Simulation summary

## amorphous InGaZnO4 of low density (5.24 g/cm³), O atom (bonded to 3 Ga; 3.61 Å from the defect) at interstitial H (charge -1; as a hydroxyl; nearest metals In at 2.6 Å, Zn at 2.6 Å, Ga at 3.0 Å, Ga at 3.0 Å and Ga at 3.1 Å)
HSE06 on r2SCAN geometries results
remark: such values missed their lab check; a learned potential made the glass; metals trap two of the electrons, and in HSE06 such forms are almost never as stable as charge +1
¹⁷O quadrupole coupling C_Q (eQV_zz/h): 6.13 MHz